Task: estimate the r2SCAN on HSE06 geometries result for the H_i–N_O center in MgO (space group Fm-3m, No. 225) (charge -1, spin 1/2, about Cs symmetry, nucleus: O with 1 H at 1.98 Å and 6 Mg at 2.05 to 2.19 Å, 1.98 Å from the atom with the most spin) (remark: this charge is never the stable one; in a test radical the isotropic part was over 25% off the all-electron value).
Answer: ¹⁷O Fermi contact term -73.4 MHz and ¹⁷O anisotropic HFCC A_aniso (A∥ = A_iso + 2A_aniso) -15.5 MHz

Task: estimate the HSE result for the Mo_i defect in corundum (Al2O3) (charge +2, spin 1, about S6 symmetry, nucleus: O with 4 Al at 1.87 to 1.97 Å, 4.25 Å from the atom with the most spin, mean of 6 alike).
Answer: ¹⁷O Fermi contact term -0.49 MHz, ¹⁷O anisotropic HFCC A_aniso (A∥ = A_iso + 2A_aniso) -0.23 MHz, e²qQ/h for ¹⁷O 2.25 MHz, quadrupolar asymmetry parameter η_Q 0.73, N↑ − N↓ in the atom's Voronoi cell 0.001 electrons and integrated p spin density inside the atomic PAW sphere 0.001 electrons

Q: What does PBEsol on HSE06 geometries give for C on O's site next to Ti on Hf's site in HfZrO4 (space group Pc) (polar orthorhombic phase, Hf and Zr in alternate (001) planes, charge +1, spin 1/2, on the O site with 2 Hf and 1 Zr at a mean 2.11 Å, about C1 symmetry, nucleus: O with 1 C at 1.38 Å, 1 Ti at 1.98 Å and 1 Zr at 2.27 Å, 1.38 Å from the atom with the most spin) (remark: this charge is never the stable one)?
A: The ¹⁷O Fermi contact term is -6.59 MHz, the ¹⁷O anisotropic HFCC A_aniso (A∥ = A_iso + 2A_aniso) is -25.9 MHz, the e²qQ/h for ¹⁷O is -5.31 MHz and the N↑ − N↓ in the atom's Voronoi cell is 0.160 electrons.

Task: estimate the r2SCAN on HSE06 geometries result for the O_i–Nb_Hf center in monoclinic HfO2 (charge 0, spin 1/2, about C1 symmetry, nucleus: O with 1 O at 2.03 Å and 3 Hf at 2.08 to 2.20 Å, 2.03 Å from the atom with the most spin) (remark: this charge is never the stable one; in a test radical the isotropic part was over 25% off the all-electron value).
Answer: ¹⁷O Fermi contact term -69.4 MHz and ¹⁷O anisotropic HFCC A_aniso (A∥ = A_iso + 2A_aniso) -65.0 MHz

Q: What does HSE give for Bi on Zr's site in monoclinic ZrO2 (space group P21/c) (charge 0, spin 1/2, about C1 symmetry, nucleus: O with 2 Zr at 2.07 to 2.09 Å and 1 Bi at 2.20 Å, 2.2 Å from the atom with the most spin) (remark: this charge is never the stable one)?
A: The ¹⁷O Fermi contact term is -14.5 MHz, the ¹⁷O anisotropic HFCC A_aniso (A∥ = A_iso + 2A_aniso) is -13.1 MHz, the e²qQ/h for ¹⁷O is -2.37 MHz, the quadrupolar asymmetry parameter η_Q is 0.73, the N↑ − N↓ in the atom's Voronoi cell is 0.077 electrons and the s-orbital spin population in the atom's PAW sphere is 0.002 electrons.

Task: estimate the PBEsol on HSE06 geometries result for the H_i–Si_Hf center in HfSiO4 (space group I41/amd, No. 141) (charge 0, spin 1/2, about C1 symmetry, nucleus: O with 2 Si at 1.66 to 1.68 Å and 1 Hf at 2.31 Å, 1.68 Å from the atom with the most spin) (remark: this charge is never the stable one).
Answer: ¹⁷O Fermi contact term -49.5 MHz, ¹⁷O anisotropic HFCC A_aniso (A∥ = A_iso + 2A_aniso) -6.93 MHz, e²qQ/h for ¹⁷O -4.68 MHz and N↑ − N↓ in the atom's Voronoi cell 0.042 electrons